* sodium antimonate (P2/m): r2SCAN formation energy per atom -1.61 eV per atom